Calculated properties

| formula | case | method | remark | surface segregation energy of an interstitial solute from bulk CoSi2 onto the CoSi2 fracture surface (< 0 when bound) [eV] |
|---|---|---|---|---|
| interstitial F at the coincidence interface of Si-terminated CoSi2(111) with two sheets of graphene | solute density one per 1.10 nm², 3:7 coincidence cell, 10.9° rotation, graphene strained by 0.1% and 0.1% | r2SCAN+rVV10 | not checked against measurements; an idealized interface, with no sites tried inside the graphene | -4.42 |
| interstitial H at the coincidence interface of Si-terminated CoSi2(111) with Ti(0001) | one solute atom per 0.86 nm², matched at 7:12 surface cells, rotated by 10.9°, Ti strained by -2.2% and -2.2% | DFT-r2SCAN | not checked against measurements; an idealized interface, with no sites tried inside the Ti; the partner has distorted; the fracture surfaces are metastable; the host has moments that may be an artifact; the interface was relaxed in a higher electronic state; the conductor would break within itself first | -1.44 |
| interstitial N at the Si-terminated CoSi2(111) ∥ Ta-terminated WC-prototype TaN(0001) coincidence interface | 1 solute per 0.86 nm², 7:12 surface unit cell match, twist angle 10.9°, TaN strain -2.2% and -2.2% | DFT-r2SCAN | not checked against measurements; an idealized interface, with no sites tried inside the TaN; the conductor would break within itself first | -1.20 |